Simulation summary

DFT (PBEsol) predicts that TiPdS2 (P-6m2) has a formation energy of -0.95 eV/atom.

DFT (PBEsol) predicts that CaLaRu4Ge4 (P4/mmm) has a formation energy of -0.59 eV/atom.

hybrid DFT (HSE06) predicts that Ba3Mg3In2Ga (P-62m) has a formation energy of -0.28 eV/atom.

DFT (PBEsol) predicts that NiPtCu3 (Imm2) has a formation energy of -0.05 eV/atom.

vdW-DF2 predicts that NbNi2Si (Fm-3m) has a formation energy of -0.18 eV/atom.

PET-OMat-S (machine-learned potential) predicts that Ag3Mn3VTe8 (R-3m) has a formation energy of -0.15 eV/atom.

BEEF-vdW predicts that PbZnSSe (P63mc) has a formation energy of -0.55 eV/atom.

SevenNet-0 (machine-learned potential) gives IrCu12Ga3 (P4/mmm) a formation energy of -0.04 eV/atom.

DFT-LDA gives Ba2MnZn2As2O2 (I4/mmm) (spins ferromagnetic) (remark: doubtful: it includes the strain energy of another functional's geometry) a formation energy of -1.37 eV/atom.

PET-OMat-S (machine-learned potential) gives BaPdIrSi2 (I-4m2) a formation energy of -0.70 eV/atom.

DFT (r2SCAN) predicts that Cd4S2SeTe (P3m1) has a formation energy of -0.69 eV/atom.

hybrid DFT (HSE06) predicts that Li2SrAsP (I4mm) (remark: doubtful: it includes the strain energy of another functional's geometry) has a formation energy of -0.94 eV/atom.

DFT-LDA predicts that YTaN2O (P3221) (remark: doubtful: it includes the strain energy of another functional's geometry) has a formation energy of -2.25 eV/atom.

DFT (r2SCAN) gives CsTaCl3 (P63/mmc) a formation energy of -1.44 eV/atom.

DFT (PBEsol) predicts that Sc3AsSeS (Imm2) has a formation energy of -1.73 eV/atom.

DFT (r2SCAN) gives Ru6Al5Sn (Cmmm) a formation energy of -0.61 eV/atom.